Computed values

Crystal; Space group; Case; Functional; Electron affinity [eV]
Cs2SnF6; P-3m1; (11-20) surface, 6.3 Å film; HSE06@PBE; 1.8
ordered Mg0.25Cd0.5Zn0.25S; #8; (010) slab, 8.0 Å thick film; PBEsol+D3; 3.8
C2PdRb2; #164; (11-20) slab, 5.5 Å thick film; PBE; 0.7
CdGeBr4Cl2; -; sheet; HSEsol; 5.0